r2SCAN predicts that Zr3FeN in Cmcm has a mean Bader charge (Zr) of 1.29 e, a mean Bader charge (Fe) of -1.94 e and a mean Bader charge (N) of -1.91 e.
r2SCAN predicts that ScZrPt4Ga2 in #187 has a quadrupole coupling size (Zr) of 24.2 MHz, a highest NQR line (Zr) of 7.25 MHz, a field gradient Vzz (Ga) of 10.3 ×10²¹ V/m², a field gradient's asymmetry (Ga) of 0.00, a quadrupole coupling size (Ga) of 42.7 MHz and a highest NQR line (Ga) of 21.4 MHz.
r2SCAN+U predicts that Li2CoW2O8 in P-1 has an electron density of states mass of 7.2 m_e, an effective density of conduction states at 300 K of 4.8e+20 per cm³, a distance to the next conduction band of its spin of 0.16 eV, a hole mass of 6.8 m_e, a hole density of states mass of 7.6 m_e and an effective density of valence states at 300 K of 5.3e+20 per cm³.
r2SCAN predicts that YAgZnAl in #216 has a plasma frequency of 5.80 eV, a rms Fermi velocity of 9.57 ×10⁵ m/s and a resistivity times mean free path of 14.0 ×10⁻¹⁶ Ω m².
r2SCAN+rVV10 predicts that K3Al2As3 in #11 has a bulk over shear modulus of 2.39, a longitudinal sound speed of 3.45 km/s, a transverse sound speed of 1.78 km/s, a mean sound speed of 2.00 km/s, a Debye temperature of 198 K and a minimum lattice thermal conductivity of 0.43 W/(m K).
r2SCAN+rVV10 gives BaSrCu2Sb2 in P-3m1 an electrons per atom (filled shells, Ba 5p) of 6.0, a band centre from the Fermi level (filled shells, Ba 5p) of -14.16 eV, an electrons per atom (filled shells, Cu 3d) of 9.8, a band centre from the Fermi level (filled shells, Cu 3d) of -3.21 eV, an electrons per atom (filled shells, Sb 5s) of 1.7 and a band centre from the Fermi level (filled shells, Sb 5s) of -9.76 eV.
r2SCAN predicts that Sc4Ir5In in P4/mmm has a reflectance (450 nm) of 37 %, a reflectance (550 nm) of 50 %, a reflectance (633 nm) of 58 % and a reflectance (650 nm) of 59 %.
r2SCAN gives La2IrPdSi4 in #38 a states at the Fermi level of 0.43 per eV per atom.
r2SCAN gives La2Ru2Al in #71 a formation energy of -0.40 eV per atom.
r2SCAN+rVV10 gives CdTe in #136 an energy above hull of 55 meV/atom, a cohesive energy of 2.38 eV/atom, a density of 5.47 g/cm³ and a formation energy with spin-orbit coupling of -0.454 eV/atom. In the lab, CdTe (F-43m) shows a cohesive energy of 2.06 eV per atom (heats of formation), a density of 5.849 g/cm³ and a formation enthalpy of -92.5 kJ/mol (single crystal, 298 K).
r2SCAN+U gives Ca2NiOsO6 in P21/c a spin polarisation at Fermi level of -100 %.
r2SCAN with spin–orbit coupling predicts that Ni3Cu in P-6m2 has an orbital moments (spins along c, Cu) of 0.002 μB and an orbital moments (spins along a, Cu) of 0.001 μB.
r2SCAN gives La6IrPd3 in #14 an electrons per atom (filled shells, La 5d) of 2.0, a band centre from the Fermi level (filled shells, La 5d) of -2.01 eV, an electrons per atom (filled shells, La 4f) of 0.2, a band centre from the Fermi level (filled shells, La 4f) of -2.30 eV, an electrons per atom (filled shells, Ir 5d) of 7.9 and a band centre from the Fermi level (filled shells, Ir 5d) of -3.09 eV.
r2SCAN predicts that Sr3Ag3In8 in #71 has a permittivity at 633 nm (ε1) of -4.9 and a permittivity at 633 nm (ε2) of 27.
r2SCAN+rVV10 predicts that YPaSe4 in #12 has an electrons per atom (filled shells, Y 4d) of 1.7, an electrons per atom (filled shells, Pa 6d) of 2.7, an electrons per atom (filled shells, Pa 5f) of 1.6, a band centre from the valence band top (filled shells, Pa 5f) of -1.29 eV, an electrons per atom (filled shells, Se 4p) of 4.4 and a band centre from the valence band top (filled shells, Se 4p) of -1.92 eV.
r2SCAN+rVV10 gives Rb3Y2NpTe6 in #12 an electron density of states mass of 0.91 m_e, an effective density of conduction states at 300 K of 2.2e+19 per cm³, a distance to the next conduction band of its spin of 0.13 eV, a distance to the conduction bottom of the other spin of 0.15 eV, a hole mass of 0.90 m_e and a hole density of states mass of 0.60 m_e.
r2SCAN predicts that Sr3Co4Si4 in I-43m (remark: With all its spins parallel, the crystal lies 9.1 meV per spin above this order in r2SCAN, which is far less than in the model. So its spins don't follow the model, and none of these values can be relied on) has a mean spins with what they induce (Co) of 0.81 μB.
r2SCAN gives Sr2AgAu4Ge3 in #115 a plasma frequency of 4.40 eV, a rms Fermi velocity of 6.95 ×10⁵ m/s, a resistivity times mean free path of 18.5 ×10⁻¹⁶ Ω m², a lowest plasma frequency of 3.64 eV, a highest plasma frequency of 4.74 eV and a resistivity times mean free path along best axis of 15.8 ×10⁻¹⁶ Ω m².
r2SCAN+rVV10 gives RbLaBeSe3 in #63 a formation energy of -1.63 eV per atom.
r2SCAN+rVV10 gives RbGaHfBr6 in #163 a mean electron effective mass of 11.00 electron masses.
r2SCAN predicts that Ca3Mg5Ag in #189 has an interband ε2 (3 eV) of 3.1 and an interband ε2 (5 eV) of 2.8.
r2SCAN predicts that YMgAl in #189 (remark: metallic, and in good metals electrons carry most of the heat) has an electronic thermal conductivity by Wiedemann Franz at 300 K of 21 W/(m K), a bulk over shear modulus of 1.26, a longitudinal sound speed of 6.15 km/s, a transverse sound speed of 3.81 km/s, a mean sound speed of 4.21 km/s, a Debye temperature of 436 K and a minimum lattice thermal conductivity of 0.93 W/(m K).
r2SCAN+rVV10 gives Ba2Cu2PaSe5 in #12 a net magnetic moment of 0.00 μB per atom.
r2SCAN+rVV10 predicts that BaCuAmSe3 in #63 has a computed whole band gap of the insulating spin of 1.80 eV.